Simulation summary

compound; symmetry; functional; calculated energy gap [eV]
In2Al3As5; I-4m2; r2SCAN meta-GGA; 1.3
Pb2Sn2S3Se; Cm; N12; 0.2